Simulation summary

low-density a-InGaZnO4 model with ρ = 4.75 g·cm⁻³, In atom (neighbours O at 1.98, 2.03, 2.09 and 2.12 Å; nearest metal In at 3.22 Å; 5.45 Å from the defect) at an O vacancy (charge +1; the missing O was bonded to 2 In and 1 Zn; nearest metals In at 2.1 Å, Zn at 2.4 Å, Zn at 2.8 Å, Zn at 3.7 Å and Ga at 4.0 Å)
functional: HSE06 on r2SCAN geometries
remark: a learned potential made the glass; this form is never the stable one in HSE06
spin-up minus spin-down s-electron count in the atomic PAW sphere: 0.001 electrons
n_p↑ − n_p↓ within the atomic PAW sphere: 0.001 electrons
d spin density integrated over the atom's PAW sphere: 0.001 electrons